Relaxed structures from a DFT study of Bi at the coincidence interface of Cu(111) with Ta-terminated rock-salt TaN(111)

They can include metastable forms and reference structures, such as a clean host or a free molecule. Learned potentials proposed many of the starting structures, and made any amorphous part.

A periodic cell (BiCu90N27Ta36), relaxed in r2SCAN with the first 31 atoms held:
154
Lattice="8.849 2.1896 0 -6.3207 6.5687 0 -0.1344 -0.0832 24.7872" pbc="T T T"
N 7.215 2.768 20.003
N 2.068 4.055 20.027
N 5.17 4.877 20.002
N -0.067 6.263 20.035
N 3.069 7.155 19.972
N 1.239 1.227 20.11
N 4.241 1.917 20.127
N -2.952 5.534 20.111
N -0.879 3.367 20.163
Ta 1.726 5.855 21.244
Ta 2.958 0.715 21.276
Ta 5.993 1.456 21.348
Ta 3.802 3.659 21.331
Ta 0.859 2.966 21.392
Ta -4.254 4.325 21.374
Ta -1.238 5.134 21.383
Ta -6.3 6.526 21.372
Ta -2.135 2.138 21.494
Cu 2.815 2.217 23.488
Cu 1.881 4.418 23.471
Cu -4.516 6.466 23.514
Cu 0.386 6.465 23.469
Cu 2.893 6.743 23.49
Cu -1.986 6.762 23.5
Cu 0.352 1.827 23.629
Cu 7.64 2.165 23.6
Cu 5.226 2.514 23.591
Cu -0.539 4.129 23.614
Cu -2.955 4.54 23.603
Cu 4.375 4.782 23.573
Cu -2.065 2.259 23.967
Cu 3.153 3.778 0.796
Cu -0.694 5.905 0.811
Cu 1.834 5.947 0.787
Cu 3.058 8.175 0.806
Cu 1.866 1.539 0.874
Cu 4.333 1.578 0.868
Cu 0.662 3.687 0.894
Cu -3.193 5.986 0.88
Cu 4.384 6.056 0.866
Cu 0.467 8.106 0.875
Cu -0.689 1.523 1.02
Cu -1.915 3.807 1.03
Cu 5.587 3.79 1
Cu 1.866 3.01 2.939
Cu -4.503 5.239 2.925
Cu 0.567 5.207 2.893
Cu 3.089 5.213 2.872
Cu -0.716 7.38 2.942
Cu 1.819 7.399 2.873
Cu 0.593 0.824 2.96
Cu 3.103 0.833 2.972
Cu -0.67 3.029 2.987
Cu 4.345 3.011 2.957
Cu 6.869 3.005 2.975
Cu -1.97 5.243 2.993
Cu 5.6 5.242 2.979
Cu 3.069 6.642 4.942
Cu -1.986 2.298 4.978
Cu 0.577 2.282 5.001
Cu 3.111 2.283 5.032
Cu 5.611 2.264 5.009
Cu 8.143 2.265 4.966
Cu -3.263 4.496 5.022
Cu -0.703 4.487 5.012
Cu 1.822 4.465 4.97
Cu 4.327 4.475 4.985
Cu 0.56 6.643 4.975
Cu -4.488 6.663 5.021
Cu -1.971 6.666 5.072
Cu -0.762 1.555 6.962
Cu 1.87 1.577 7.046
Cu 0.564 3.747 7.043
Cu 5.57 3.732 6.995
Cu -1.999 3.769 7.02
Cu 3.074 8.036 6.974
Cu 0.551 8.064 7.033
Cu 3.061 3.746 7.086
Cu -0.696 5.933 7.109
Cu 1.807 5.897 7.061
Cu 4.306 5.925 7.052
Cu 4.366 1.544 7.157
Cu -3.246 5.926 7.154
Cu 6.689 2.92 9.004
Cu -0.743 3.069 8.996
Cu 5.594 5.165 8.992
Bi 0.532 0.683 9.225
Cu 4.241 3.058 9.169
Cu -1.899 5.215 9.175
Cu 0.551 5.164 9.194
Cu 3.06 5.205 9.197
Cu 1.715 7.226 9.213
Cu 3.191 0.811 9.286
Cu 1.789 3.083 9.252
Cu -4.383 5.015 9.325
Cu -0.706 7.381 9.274
Cu -1.993 2.224 10.843
Cu 5.259 2.587 11.307
Cu -0.383 4.131 11.272
Cu -2.757 4.504 11.306
Cu 4.467 4.905 11.281
Cu 7.611 2.135 11.392
Cu 2.866 2.27 11.385
Cu 2.019 4.492 11.411
Cu 0.466 6.445 11.411
Cu -1.879 6.801 11.403
Cu 2.954 6.815 11.429
Cu 0.384 1.872 11.495
Cu -4.318 6.448 11.457
Ta -1.929 2.362 13.32
Ta 0.213 0.14 13.542
Ta 5.984 1.516 13.547
Ta 3.908 3.713 13.533
Ta -4.08 4.538 13.491
Ta -1.136 5.257 13.528
Ta 3.111 0.88 13.589
Ta 1.03 3.086 13.588
Ta 1.818 5.947 13.695
N 5.695 3.345 14.654
N 1.429 7.794 14.743
N -0.34 1.834 14.776
N -2.398 3.967 14.77
N 3.653 5.477 14.772
N -4.466 6.183 14.837
N 0.4 4.636 14.935
N 2.638 2.496 14.968
N -1.612 6.882 14.958
Ta 2.255 4.332 16.004
Ta 0.216 6.477 16.013
Ta 3.053 7.151 16.148
Ta 1.247 1.195 16.202
Ta 4.476 2.171 16.167
Ta 7.235 2.809 16.155
Ta -0.875 3.364 16.219
Ta 5.233 4.914 16.153
Ta -2.937 5.559 16.222
N 3.11 0.871 17.197
N 1.025 3.047 17.274
N -1.097 5.265 17.277
N 3.759 3.784 17.456
N 1.74 5.874 17.509
N -0.284 7.965 17.488
N -0.032 -0.031 17.603
N -4.236 4.331 17.587
N -2.107 2.153 17.685
Ta -0.269 1.84 18.718
Ta 2.553 2.355 18.71
Ta 5.407 3.083 18.713
Ta -2.372 4.009 18.709
Ta 0.354 4.537 18.71
Ta -4.473 6.22 18.665
Ta -1.754 6.8 18.713
Ta 3.382 5.322 18.898
Ta 1.252 7.529 18.908

A periodic cell (BiCu90N27Ta36), relaxed in r2SCAN with the first 31 atoms held:
154
Lattice="8.849 2.1896 0 -6.3207 6.5687 0 -0.1344 -0.0832 24.7872" pbc="T T T"
N 7.215 2.768 20.003
N 2.068 4.055 20.027
N 5.17 4.877 20.002
N -0.067 6.263 20.035
N 3.069 7.155 19.972
N 1.239 1.227 20.11
N 4.241 1.917 20.127
N -2.952 5.534 20.111
N -0.879 3.367 20.163
Ta 1.726 5.855 21.244
Ta 2.958 0.715 21.276
Ta 5.993 1.456 21.348
Ta 3.802 3.659 21.331
Ta 0.859 2.966 21.392
Ta -4.254 4.325 21.374
Ta -1.238 5.134 21.383
Ta -6.3 6.526 21.372
Ta -2.135 2.138 21.494
Cu 2.815 2.217 23.488
Cu 1.881 4.418 23.471
Cu -4.516 6.466 23.514
Cu 0.386 6.465 23.469
Cu 2.893 6.743 23.49
Cu -1.986 6.762 23.5
Cu 0.352 1.827 23.629
Cu 7.64 2.165 23.6
Cu 5.226 2.514 23.591
Cu -0.539 4.129 23.614
Cu -2.955 4.54 23.603
Cu 4.375 4.782 23.573
Cu -2.065 2.259 23.967
Cu 3.165 3.792 0.792
Cu -0.679 5.919 0.804
Cu -5.777 6.002 0.803
Cu 1.85 5.962 0.783
Cu 1.877 1.553 0.875
Cu 4.345 1.593 0.867
Cu 0.676 3.702 0.893
Cu -3.176 6.002 0.874
Cu 4.404 6.071 0.86
Cu 0.484 8.121 0.877
Cu -0.675 1.539 1.026
Cu -1.896 3.817 1.026
Cu 5.599 3.799 1.002
Cu 1.883 3.034 2.94
Cu 0.592 5.233 2.882
Cu 3.114 5.239 2.862
Cu -4.472 5.262 2.916
Cu -0.696 7.407 2.926
Cu 1.847 7.426 2.868
Cu 0.618 0.848 2.967
Cu 3.123 0.856 2.968
Cu -0.649 3.05 2.997
Cu 4.357 3.033 2.958
Cu 6.891 3.028 2.983
Cu -1.938 5.265 2.978
Cu 5.63 5.257 2.978
Cu 0.591 6.689 4.949
Cu 3.108 6.695 4.931
Cu -1.944 2.32 5.004
Cu 0.606 2.31 5.022
Cu 3.118 2.301 5.04
Cu 5.624 2.305 4.995
Cu 8.18 2.304 4.974
Cu -3.209 4.52 5.001
Cu -0.661 4.523 5.008
Cu 1.854 4.504 4.954
Cu 4.354 4.506 4.975
Cu -4.457 6.694 5.027
Cu -1.929 6.702 5.04
Cu -0.677 1.563 7.021
Cu -1.929 3.798 7.029
Cu 0.612 3.785 7.046
Cu 5.604 3.78 7.004
Cu -5.73 5.951 7.027
Cu 1.846 5.952 7.002
Cu 4.351 5.974 6.997
Cu 0.567 8.139 6.986
Cu 1.852 1.574 7.127
Cu 4.385 1.583 7.135
Cu 3.089 3.753 7.055
Cu -3.173 5.977 7.082
Cu -0.651 5.981 7.096
Cu -0.636 3.014 8.996
Cu 6.839 3 8.976
Cu 3.095 5.19 9.047
Cu 5.619 5.271 8.983
Cu 1.767 7.421 8.987
Cu 0.55 0.784 9.136
Cu -4.392 5.246 9.053
Cu 3.121 0.862 9.218
Cu 1.801 3.02 9.231
Cu 4.317 3.083 9.152
Cu -1.867 5.246 9.166
Cu 0.6 5.216 9.166
Cu -0.678 7.441 9.239
Cu -1.959 2.291 10.808
Cu -0.464 4.213 11.22
Bi 3.006 6.811 11.246
Cu 0.449 1.978 11.271
Cu 7.687 2.292 11.27
Cu 5.364 2.462 11.271
Cu -2.843 4.51 11.276
Cu 4.533 4.674 11.253
Cu -4.324 6.654 11.326
Cu 2.969 2.318 11.358
Cu 1.917 4.401 11.409
Cu 0.382 6.516 11.437
Cu -1.925 6.772 11.354
Ta -1.949 2.358 13.299
Ta 0.202 0.181 13.494
Ta 1.002 3.057 13.547
Ta -4.071 4.533 13.548
Ta -1.153 5.249 13.512
Ta 3.099 0.873 13.584
Ta 5.991 1.514 13.575
Ta 3.896 3.69 13.561
Ta 1.786 5.915 13.773
N 5.703 3.354 14.658
N -0.346 1.819 14.771
N -2.396 3.957 14.778
N 3.644 5.47 14.81
N -4.499 6.204 14.845
N 1.45 7.814 14.75
N 0.376 4.608 14.924
N 2.607 2.484 14.962
N -1.626 6.873 14.955
Ta 2.229 4.316 16.002
Ta 0.201 6.468 16.007
Ta 1.244 1.2 16.221
Ta 4.466 2.165 16.155
Ta 7.236 2.815 16.163
Ta -0.878 3.36 16.223
Ta 5.246 4.909 16.167
Ta -2.947 5.561 16.226
Ta 3.048 7.16 16.166
N 3.112 0.871 17.199
N 1.017 3.049 17.285
N -1.105 5.264 17.276
N 3.755 3.781 17.446
N 1.733 5.87 17.503
N -0.291 7.965 17.479
N -0.04 -0.029 17.611
N -4.233 4.322 17.591
N -2.111 2.153 17.696
Ta -0.273 1.837 18.721
Ta 2.554 2.355 18.712
Ta 5.401 3.082 18.711
Ta -2.374 4.008 18.717
Ta 0.352 4.539 18.713
Ta -4.476 6.213 18.663
Ta -1.755 6.801 18.716
Ta 3.379 5.32 18.888
Ta 1.248 7.528 18.904

A periodic cell (BiCu90N27Ta36), relaxed in r2SCAN with the first 31 atoms held:
154
Lattice="8.849 2.1896 0 -6.3207 6.5687 0 -0.1344 -0.0832 24.7872" pbc="T T T"
N 7.215 2.768 20.003
N 2.068 4.055 20.027
N 5.17 4.877 20.002
N -0.067 6.263 20.035
N 3.069 7.155 19.972
N 1.239 1.227 20.11
N 4.241 1.917 20.127
N -2.952 5.534 20.111
N -0.879 3.367 20.163
Ta 1.726 5.855 21.244
Ta 2.958 0.715 21.276
Ta 5.993 1.456 21.348
Ta 3.802 3.659 21.331
Ta 0.859 2.966 21.392
Ta -4.254 4.325 21.374
Ta -1.238 5.134 21.383
Ta -6.3 6.526 21.372
Ta -2.135 2.138 21.494
Cu 2.815 2.217 23.488
Cu 1.881 4.418 23.471
Cu -4.516 6.466 23.514
Cu 0.386 6.465 23.469
Cu 2.893 6.743 23.49
Cu -1.986 6.762 23.5
Cu 0.352 1.827 23.629
Cu 7.64 2.165 23.6
Cu 5.226 2.514 23.591
Cu -0.539 4.129 23.614
Cu -2.955 4.54 23.603
Cu 4.375 4.782 23.573
Cu -2.065 2.259 23.967
Cu 3.163 3.788 0.791
Cu -0.684 5.914 0.8
Cu 1.846 5.957 0.776
Cu 3.068 8.185 0.802
Cu 1.874 1.545 0.878
Cu 4.337 1.588 0.867
Cu 0.676 3.691 0.883
Cu -3.182 6 0.878
Cu 4.4 6.071 0.856
Cu 0.473 8.112 0.868
Cu -0.678 1.527 1.017
Cu -1.9 3.815 1.018
Cu 5.593 3.794 0.997
Cu 1.883 3.028 2.934
Cu 0.588 5.218 2.865
Cu 3.111 5.24 2.854
Cu -4.485 5.261 2.92
Cu -0.71 7.393 2.924
Cu 1.83 7.414 2.858
Cu 0.611 0.835 2.965
Cu 3.112 0.851 2.99
Cu -0.652 3.037 2.97
Cu 4.347 3.025 2.957
Cu 6.881 3.013 2.965
Cu -1.948 5.263 2.971
Cu 5.622 5.255 2.961
Cu 1.869 4.506 4.94
Cu 0.57 6.651 4.932
Cu 3.077 6.704 4.929
Cu -1.952 2.305 4.959
Cu 0.609 2.301 4.988
Cu 5.611 2.28 4.978
Cu 8.164 2.285 4.956
Cu -3.23 4.524 4.981
Cu -0.671 4.505 4.968
Cu 4.348 4.504 4.956
Cu 3.11 2.303 5.072
Cu -4.479 6.688 5.064
Cu -1.956 6.684 5.072
Cu 4.288 6.003 6.944
Cu 0.565 8.051 6.939
Cu -0.675 1.553 6.956
Cu -1.952 3.787 6.958
Cu 0.649 3.797 6.96
Cu 5.6 3.759 6.95
Cu 1.835 5.95 7.038
Cu 3.112 3.78 7.097
Cu -0.681 5.933 7.095
Cu -5.773 5.954 7.092
Cu 1.84 1.581 7.156
Cu 4.377 1.564 7.161
Cu -3.234 5.949 7.153
Cu 6.859 2.838 8.818
Cu -0.534 3.092 8.842
Cu 5.475 5.341 8.829
Cu 0.544 0.777 9.17
Cu 1.833 3.035 9.234
Cu 4.316 3.079 9.17
Cu -4.504 5.225 9.23
Cu -1.896 5.235 9.161
Cu 0.611 5.237 9.173
Cu 3.057 5.245 9.177
Cu -0.694 7.396 9.246
Cu 1.825 7.356 9.165
Cu 3.098 0.842 9.262
Bi -1.991 2.27 10.697
Cu 0.555 1.999 11.309
Cu 7.824 2.111 11.269
Cu 5.316 2.417 11.324
Cu -0.426 4.318 11.26
Cu -2.977 4.637 11.283
Cu 4.338 4.821 11.308
Cu 2.955 2.321 11.359
Cu 1.943 4.491 11.387
Cu -4.45 6.576 11.354
Cu 0.482 6.552 11.405
Cu -1.908 6.748 11.367
Cu 3.013 6.797 11.394
Ta -1.951 2.349 13.389
Ta 0.213 0.17 13.498
Ta -4.116 4.54 13.544
Ta -1.164 5.263 13.546
Ta 3.094 0.87 13.564
Ta 6 1.502 13.598
Ta 1.019 3.076 13.575
Ta 3.897 3.683 13.562
Ta 1.809 5.941 13.685
N 5.683 3.34 14.702
N 1.462 7.799 14.739
N -0.337 1.829 14.797
N -2.401 3.964 14.793
N 3.632 5.46 14.791
N -4.495 6.213 14.84
N 0.384 4.635 14.927
N 2.625 2.482 14.964
N -1.637 6.885 14.963
Ta 2.231 4.325 15.992
Ta 0.204 6.482 16.01
Ta 3.051 7.153 16.147
Ta 1.243 1.203 16.218
Ta 4.465 2.16 16.183
Ta 7.238 2.797 16.172
Ta -0.874 3.37 16.24
Ta 5.236 4.928 16.179
Ta -2.95 5.559 16.221
N 3.103 0.866 17.203
N 1.024 3.053 17.287
N -1.105 5.275 17.277
N 3.748 3.79 17.444
N 1.736 5.875 17.5
N -0.286 7.96 17.495
N -0.028 -0.039 17.606
N -4.242 4.333 17.596
N -2.109 2.147 17.691
Ta -0.272 1.835 18.718
Ta 2.557 2.361 18.711
Ta 5.397 3.084 18.708
Ta -2.376 4.006 18.714
Ta 0.352 4.54 18.713
Ta -4.472 6.219 18.67
Ta -1.756 6.801 18.717
Ta 3.379 5.319 18.893
Ta 1.251 7.529 18.915

A slab (BiCu91N27Ta36), relaxed in r2SCAN with the first 31 atoms held:
155
Lattice="8.849 2.1896 0 -6.3207 6.5687 0 0 0 35.55" pbc="T T F"
N 3.069 7.155 13.028
N 7.215 2.768 13.059
N 2.068 4.055 13.083
N 5.17 4.877 13.058
N -0.067 6.263 13.091
N 1.239 1.227 13.166
N 4.241 1.917 13.184
N -0.879 3.367 13.219
N -2.952 5.534 13.167
Ta 1.726 5.855 14.301
Ta -3.363 7.284 14.332
Ta 0.859 2.966 14.448
Ta 3.802 3.659 14.387
Ta -1.238 5.134 14.439
Ta 4.595 6.515 14.43
Ta -0.328 8.025 14.405
Ta 2.549 8.716 14.428
Ta 6.714 4.328 14.551
Cu 2.815 2.217 16.544
Cu 1.881 4.418 16.527
Cu 0.386 6.465 16.525
Cu 2.893 6.743 16.546
Cu 5.226 2.514 16.648
Cu 4.375 4.782 16.629
Cu -4.516 6.466 16.57
Cu -1.986 6.762 16.557
Cu 0.352 1.827 16.685
Cu 7.64 2.165 16.657
Cu -0.539 4.129 16.67
Cu -2.955 4.54 16.66
Cu -2.065 2.259 17.023
Bi -1.459 3.776 4.236
Ta 0.176 0.057 6.541
Ta -2.024 2.216 6.508
Ta -4.093 4.501 6.494
Ta 3.102 0.863 6.561
Ta 5.99 1.548 6.614
Ta 1.02 3.028 6.563
Ta 3.9 3.71 6.598
Ta -1.104 5.297 6.59
Ta 1.841 5.958 6.761
N -0.311 1.807 7.775
N -2.398 3.959 7.764
N -4.479 6.188 7.812
N 5.584 3.248 7.865
N 0.355 4.523 7.921
N 3.686 5.46 7.85
N 1.392 7.818 7.863
N 2.635 2.46 7.955
N -1.629 6.93 7.983
Ta 2.21 4.317 8.975
Ta 0.22 6.388 8.987
Ta 1.212 1.18 9.197
Ta 7.287 2.853 9.238
Ta -0.882 3.344 9.244
Ta 5.264 4.954 9.234
Ta -2.952 5.519 9.196
Ta 3.076 7.158 9.181
Ta 4.404 2.115 9.311
N 3.052 0.805 10.237
N 1.022 3.035 10.293
N -1.115 5.256 10.298
N 3.74 3.822 10.461
N 1.743 5.869 10.509
N -0.241 7.95 10.46
N 4.62 6.553 10.645
N 2.528 8.722 10.655
N 6.73 4.342 10.78
Ta 2.562 2.373 11.742
Ta 5.385 3.064 11.734
Ta 0.353 4.535 11.745
Ta -4.45 6.242 11.742
Ta -1.729 6.822 11.742
Ta -0.271 1.847 11.772
Ta -2.361 4.012 11.766
Ta 3.378 5.319 11.931
Ta 1.243 7.532 11.941
Cu 1.717 5.873 18.647
Cu 1.741 1.469 18.728
Cu 4.214 1.505 18.72
Cu 3.031 3.705 18.651
Cu -0.813 5.834 18.662
Cu -3.314 5.912 18.729
Cu 4.268 5.974 18.725
Cu 0.358 8.032 18.738
Cu 2.941 8.099 18.665
Cu 0.535 3.619 18.751
Cu -0.809 1.45 18.879
Cu -2.034 3.728 18.881
Cu 5.47 3.709 18.862
Cu 2.981 5.145 20.748
Cu 0.477 0.755 20.833
Cu 2.984 0.766 20.818
Cu 1.742 2.948 20.801
Cu 4.227 2.944 20.826
Cu 0.455 5.145 20.76
Cu -4.607 5.163 20.79
Cu -2.074 5.172 20.839
Cu -0.826 7.32 20.797
Cu 1.717 7.332 20.754
Cu 6.764 2.937 20.858
Cu -0.79 2.956 20.861
Cu 5.5 5.162 20.854
Cu 1.714 4.412 22.845
Cu 0.454 6.6 22.846
Cu 2.979 6.594 22.84
Cu -2.076 2.219 22.899
Cu 0.46 2.216 22.889
Cu 2.976 2.216 22.889
Cu 5.501 2.214 22.886
Cu 8.043 2.209 22.875
Cu -3.343 4.416 22.886
Cu -0.808 4.418 22.881
Cu 4.233 4.408 22.874
Cu -4.599 6.593 22.887
Cu -2.077 6.606 22.892
Cu -0.814 1.485 24.945
Cu -2.078 3.682 24.946
Cu 0.451 3.68 24.934
Cu 2.971 3.681 24.935
Cu 5.5 3.68 24.944
Cu -0.811 5.873 24.937
Cu 1.713 5.869 24.918
Cu 4.239 5.87 24.932
Cu 0.449 8.057 24.933
Cu 2.979 8.051 24.935
Cu 1.713 1.486 24.951
Cu 4.24 1.492 24.953
Cu -3.341 5.87 24.952
Cu 0.447 0.748 27
Cu 2.975 0.752 27.007
Cu -0.816 2.941 26.996
Cu 1.708 2.942 26.998
Cu 4.234 2.944 27
Cu 6.765 2.942 26.996
Cu -4.61 5.13 26.999
Cu -2.078 5.134 27.001
Cu 0.448 5.133 26.99
Cu 2.972 5.133 26.99
Cu 5.501 5.134 26.997
Cu -0.816 7.323 26.999
Cu 1.71 7.32 26.99
Cu -2.083 2.21 29.037
Cu 0.445 2.208 29.039
Cu 2.973 2.21 29.044
Cu 5.502 2.212 29.039
Cu 8.03 2.209 29.037
Cu -3.345 4.4 29.04
Cu -0.816 4.399 29.038
Cu 1.71 4.399 29.035
Cu 4.237 4.401 29.038
Cu -4.611 6.587 29.044
Cu -2.08 6.59 29.044
Cu 0.448 6.588 29.036
Cu 2.974 6.588 29.035

A slab (BiCu91N27Ta36), relaxed in r2SCAN with the first 31 atoms held:
155
Lattice="8.849 2.1896 0 -6.3207 6.5687 0 0 0 35.55" pbc="T T F"
N 3.069 7.155 13.028
N 7.215 2.768 13.059
N 2.068 4.055 13.083
N 5.17 4.877 13.058
N -0.067 6.263 13.091
N 1.239 1.227 13.166
N 4.241 1.917 13.184
N -0.879 3.367 13.219
N -2.952 5.534 13.167
Ta 1.726 5.855 14.301
Ta -3.363 7.284 14.332
Ta 0.859 2.966 14.448
Ta 3.802 3.659 14.387
Ta -1.238 5.134 14.439
Ta 4.595 6.515 14.43
Ta -0.328 8.025 14.405
Ta 2.549 8.716 14.428
Ta 6.714 4.328 14.551
Cu 2.815 2.217 16.544
Cu 1.881 4.418 16.527
Cu 0.386 6.465 16.525
Cu 2.893 6.743 16.546
Cu 5.226 2.514 16.648
Cu 4.375 4.782 16.629
Cu -4.516 6.466 16.57
Cu -1.986 6.762 16.557
Cu 0.352 1.827 16.685
Cu 7.64 2.165 16.657
Cu -0.539 4.129 16.67
Cu -2.955 4.54 16.66
Cu -2.065 2.259 17.023
Bi 6.362 2.989 4.25
Ta 0.198 0.116 6.505
Ta -1.929 2.394 6.515
Ta -4.088 4.548 6.546
Ta 3.086 0.86 6.593
Ta 5.976 1.482 6.604
Ta 1.018 3.043 6.607
Ta 3.907 3.734 6.588
Ta -1.129 5.235 6.627
Ta 1.851 5.964 6.777
N 5.671 3.302 7.723
N -0.309 1.801 7.829
N 1.413 7.857 7.808
N -2.435 4.019 7.89
N 3.71 5.459 7.86
N -4.484 6.205 7.861
N 2.632 2.476 7.968
N 0.354 4.545 7.984
N -1.652 6.869 8.001
Ta 2.231 4.323 8.995
Ta 0.222 6.432 8.999
Ta 1.232 1.202 9.244
Ta 4.457 2.167 9.219
Ta 7.24 2.833 9.227
Ta 5.253 4.881 9.235
Ta 3.039 7.137 9.154
Ta -0.883 3.35 9.282
Ta -2.941 5.593 9.299
N 3.087 0.888 10.258
N 1.028 3.053 10.323
N -1.089 5.26 10.325
N 3.737 3.781 10.485
N 1.741 5.872 10.516
N -0.281 7.953 10.488
N 4.608 6.52 10.608
N 2.511 8.716 10.632
N 6.739 4.341 10.784
Ta -4.468 6.214 11.719
Ta -0.269 1.838 11.768
Ta 2.557 2.361 11.763
Ta 5.4 3.079 11.756
Ta -2.373 4.01 11.761
Ta 0.365 4.543 11.768
Ta -1.745 6.807 11.757
Ta 3.385 5.32 11.927
Ta 1.238 7.54 11.936
Cu 1.717 5.874 18.647
Cu 1.74 1.468 18.729
Cu 4.214 1.505 18.72
Cu 3.03 3.705 18.651
Cu -0.814 5.833 18.661
Cu -3.315 5.911 18.729
Cu 4.268 5.974 18.725
Cu 0.358 8.032 18.739
Cu 2.94 8.098 18.665
Cu 0.535 3.618 18.751
Cu -0.81 1.45 18.879
Cu -2.034 3.727 18.881
Cu 5.47 3.708 18.862
Cu 2.981 5.145 20.747
Cu 0.477 0.755 20.833
Cu 2.984 0.766 20.818
Cu 1.741 2.948 20.801
Cu 4.226 2.944 20.827
Cu 0.455 5.145 20.759
Cu -4.607 5.163 20.79
Cu -2.075 5.171 20.839
Cu -0.827 7.319 20.797
Cu 1.717 7.331 20.755
Cu 6.763 2.936 20.857
Cu -0.79 2.956 20.861
Cu 5.499 5.161 20.854
Cu 1.714 4.411 22.845
Cu 0.454 6.599 22.846
Cu 2.979 6.593 22.84
Cu -2.077 2.218 22.899
Cu 0.459 2.215 22.889
Cu 2.975 2.215 22.889
Cu 5.5 2.214 22.886
Cu 8.043 2.208 22.875
Cu -3.343 4.415 22.886
Cu -0.808 4.418 22.881
Cu 4.233 4.407 22.874
Cu -4.599 6.593 22.887
Cu -2.077 6.605 22.892
Cu -0.814 1.484 24.945
Cu -2.078 3.682 24.946
Cu 0.45 3.68 24.934
Cu 2.971 3.681 24.935
Cu 5.5 3.679 24.944
Cu -0.811 5.873 24.937
Cu 1.713 5.868 24.917
Cu 4.239 5.869 24.932
Cu 0.449 8.056 24.933
Cu 2.978 8.05 24.934
Cu 1.713 1.486 24.951
Cu 4.239 1.492 24.953
Cu -3.341 5.869 24.952
Cu 0.447 0.747 26.999
Cu 2.974 0.751 27.007
Cu -0.817 2.941 26.995
Cu 1.708 2.941 26.997
Cu 4.234 2.944 27
Cu 6.764 2.941 26.996
Cu -4.61 5.129 26.998
Cu -2.078 5.133 27.001
Cu 0.448 5.132 26.99
Cu 2.972 5.132 26.99
Cu 5.501 5.133 26.996
Cu -0.817 7.322 26.998
Cu 1.709 7.319 26.99
Cu -2.083 2.209 29.037
Cu 0.445 2.208 29.039
Cu 2.973 2.209 29.043
Cu 5.501 2.211 29.039
Cu 8.029 2.208 29.037
Cu -3.345 4.399 29.039
Cu -0.816 4.399 29.037
Cu 1.709 4.399 29.035
Cu 4.237 4.4 29.038
Cu -4.611 6.587 29.044
Cu -2.081 6.589 29.043
Cu 0.447 6.588 29.035
Cu 2.973 6.587 29.035
